DFT results

amorphous InGaZnO4 (cooled at 3 K/ps), In atom (bonded to 5 O; 3.17 Å from the defect) at an O vacancy holding two H (charge 0; as two H on metals; the missing O was bonded to 1 In, 1 Ga and 1 Zn; nearest metals Zn at 2.1 Å, In at 2.1 Å, Zn at 2.7 Å, Ga at 3.0 Å and Ga at 3.1 Å)
functional: r2SCAN
remark: such values missed their lab check, which had only other elements; a learned potential made the glass
¹¹⁵In NQCC (C_Q): 284 MHz
η$_{Q}$: 0.42